First-principles data

Crystal; System; Method; Remark; Result
aqueous Si(OH)3-OB(OH)3⁻; reactant, before attack at the bond written as a dash; ωB97M-V/SMD//B3LYP-D4; continuum solvation is poor at so high a charge; "bond order (Wiberg) of the Si–O linkage to the departing fragment 0.78; IAO atomic charge at the Si centre 1.94 e; partial charge on the leaving oxygen from intrinsic atomic orbital analysis -0.95 e; energy of the highest occupied molecular orbital -10.250 eV; E_LUMO (possibly a diffuse state) 0.654 eV"
Lu-doped wurtzite GaN with Lu on 16.7% of cation sites; (0001) film, equibiaxial strain 0%, one SQS realization, cell contents Ga₄₀Lu₈N₄₈; DFT (LDA); not checked against measurements; "a lattice parameter 3.238 Å; c-axis lattice parameter 5.190 Å"